Calculated properties

C14 Mg2Lu / MS-B86bl / DOS within ~0.4 eV of E_F: 0.904 states/eV per atom
Ba8IrO2 (P-1), neutral interstitial oxygen, pure-element reservoirs, 33-atom supercell / PBEsol / E_f: -4.77 eV
KTcCl3 (Cc), selenium-for-chlorine substitution (site 1 of 6), 1/24 substitution / DD-RSH-CAM / calculated highest occupied to lowest unoccupied eigenvalue gap: 3.434 eV / cell spin magnetic moment: 1 μB / largest single-site spin moment (m_max): 1.331 μB
ZnC (P63/mmc), gallium-for-zinc substitution, doped with 25% gallium / OFR2 / DOS within ~0.4 eV of E_F: 0.156 states/eV per atom
PbI2, silver-for-lead substitution in a sheet, 1/12 substitution / HISS / EA: 6.62 eV
Pd5Al3 (Pbam), Au substituting for Pd (next to 5 Al and 7 Pd), 1 in 20 / rMS-RPBEl / DOS within ~0.4 eV of E_F: 0.340 states/eV per atom
ilmenite-type ZnGeO3, gold-for-germanium substitution, 1/8 substitution / PBEsol / substitution energy: 6.34 eV
Co5Ni2, (001) film, about 11 Å thick ({210} on the underlying cubic axes) / PBEsol+DMFT / calculated E_g: 0.00 eV
LiZrRhSn (F-43m) / HSE06 / calculated min. direct gap: 2.331 eV
YAu3Ga2 (P-1), neutral Y-on-Au antisite (next to 3 Au, 5 Ga and 2 Y), 24-atom cell / HISS / DOS within ~0.4 eV of E_F: 0.294 states/eV per atom
Cr4TiSe8 (P-3m1), bismuth-for-selenium substitution (4-fold site), 1/16 substitution / rMS-RPBEl / DOS within ~0.4 eV of E_F: 0.326 states/eV per atom / near-E_F spin polarization: 24.54 % / cell spin magnetic moment: 23.13 μB / largest single-site spin moment (m_max): 3.055 μB
Sr2LaMg3Pd6Hg3 (F222) / MS2 (remark: doubtful: it includes the strain energy of another functional's geometry) / ΔE_f: -0.54 eV/atom
Sr3FeN3 (P63/m) / PBEsol / DOS within ~0.4 eV of E_F: 0.378 states/eV per atom / largest single-site spin moment (m_max): 1.444 μB
Ti4Ta4W3 (C2/m) / EAM (force field) / softest optical mode frequency at q = 0 (negative if unstable): 41.16 1/cm
Fe5Pb (P2/m) / PBEsol / lattice parameter a: 4.117 angstrom / length of lattice vector b: 4.110 angstrom / c lattice constant: 5.001 angstrom / D_calc: 10.47 g/cc / average nearest-neighbor distance ⟨d_NN⟩: 2.481 angstrom / mean Pb–neighbor distance (14 nearest neighbors): 2.754 angstrom
CuF3 (P6322), neutral oxygen at an interstitial site, Cu-rich limit, 24-atom supercell / PBEsol (remark: doubtful) / E_f: 1.65 eV
La4SbP2Se (P2/m), neutral interstitial phosphorus, 32-atom supercell / r²SCAN / DOS within ~0.4 eV of E_F: 0.324 states/eV per atom
In3Te (R-3m) / HISS / DOS within ~0.4 eV of E_F: 0.361 states/eV per atom
Sr4Te3 (R-3m), neutral vacant tellurium site (site 2 of 2), Sr-rich limit, 28-atom supercell / PBEsol / E_f: 0.56 eV
Ta2Sn (I4/mmm), titanium-for-tantalum substitution, 1/18 substitution / PBEsol / substitution energy: -0.55 eV
Y7Ni2Te2 (Imm2) / r²SCAN / ΔE_f: -0.76 eV/atom
GaAl3PAs3 (P3m1), neutral vacant aluminum site (next to 4 As), 32-atom supercell / TASK (remark: doubtful: the moment doesn't fit the electron count, so bands are partly filled on this k-mesh) / cell spin magnetic moment: 1.106 μB / largest single-site spin moment (m_max): 0.264 μB
Sb4Te3SeBr4 (P3m1) / LDA / ΔE_f: -0.53 eV/atom
MgAu7Al2 (110) (I4/mmm), 8.5 Å thick film / r²SCAN / average nearest-neighbor distance ⟨d_NN⟩: 2.626 angstrom / vertical distance between the film's topmost and bottommost nuclei: 6.606 angstrom / shortest interatomic distance: 2.554 angstrom